formula, space group, system, functional, remark, result
Tl3BO3, P6_3/m, -, r²SCAN+rVV10, without LO-TO splitting, highest zone-center phonon frequency 1220 cm-1
PbBiAs, P3m1, -, r²SCAN+rVV10, -, volume 30.1 Å³/atom
TaI2Br2, Immm, -, G0W0 from r²SCAN (with r²SCAN's spin-orbit coupling added), -, calculated least direct gap by G0W0 with spin-orbit coupling 1.99 eV; calculated excess of the least direct gap over the band gap by G0W0 with spin-orbit coupling 0.00 eV
Ge2TeSe, Cm, -, rev-vdW-DF2, -, formation energy -0.17 eV/atom
La2SiCl2, R-3m, -, r²SCAN+D4, -, density 4.03 g/cm³; energy above competing phases 23 meV/atom
SrIn4, I4/m, "wavelength: 633, thickness: 10", DFT-PBEsol, -, least plasma energy over polarisations 5.82 eV; reflectance at 633 nm 74 %; plasmonic quality −ε1/ε2 at 633 nm 0.71; lightness L* 90; redness a* 0.00; yellowness b* -2
Ca2ScNbO6, P2_1/c, -, DFT (r2SCAN), without LO-TO splitting, highest zone-center phonon frequency 793 cm-1
Ca2AlVO6, R-3, -, DFT (r2SCAN), -, "electronic permittivity 5.66; lowest optical vibration at Γ 16 cm⁻¹; highest vibration at Γ, with the longitudinal shift 842 cm⁻¹; mean frequency of the polar vibrations 179 cm⁻¹"
Be4WO7, F-43m, -, DFT (r2SCAN), -, density 5.04 g/cm³; energy above competing phases 36 meV/atom; cohesive energy 6.31 eV/atom
Li2MoF5, I4/m, -, r²SCAN+U, -, density 3.35 g/cm³; energy above competing phases 82 meV/atom
PbGa2SiS6, P1, -, r²SCAN+rVV10, -, "lowest optical vibration at Γ 34 cm⁻¹; highest vibration at Γ, with the longitudinal shift 563 cm⁻¹; mean frequency of the polar vibrations 43 cm⁻¹"
La2ReO5, I4/m, -, DFT (r2SCAN), -, net magnetic moment 0.00 μB/atom
Re2BeAl, P4mm, -, anisotropic Eliashberg theory in PBEsol, -, superconducting temperature by anisotropic Eliashberg theory 0.2 K
NH4SbS2, C2/c, -, r²SCAN+rVV10, -, net magnetic moment 0.00 μB/atom
CsTlI2, P4/mmm, -, r²SCAN+rVV10, -, formation energy -1.24 eV/atom
Li2MgIn3, Pmma, "wavelength: 200, thickness: 10", "r²SCAN, from the optical spectrum", -, plasma energy of the free electrons 6.48 eV